DFT results

InGa2NAsP (Pm, no. 6) by r2SCAN+rVV10 -> reflectivity at 589 nm 28.89 %, index of refraction at 589 nm 3.281, k at 589 nm 0.358, index of refraction at 193 nm 1.711, k at 193 nm 2.459
SrAg2GeO4 (I222, no. 23) by TPSS -> reflectivity at 589 nm 16.54 %, index of refraction at 589 nm 2.342, k at 589 nm 0.237, index of refraction at 193 nm 1.848, k at 193 nm 0.772
alpha-PbO2-type SnO2 (Pbcn), -3% biaxial strain in the (100) plane by HSE06+BSE -> reflectivity at 589 nm 12.26 %, index of refraction at 589 nm 2.078; vs experiment: unstrained SnO2 (P42/mnm): refractive index 2 (at 589 nm)
WIrCu (I4mm) by r2SCAN -> reflectivity at 589 nm 55.84 %, index of refraction at 589 nm 4.076, k at 589 nm 3.339, index of refraction at 193 nm 1.476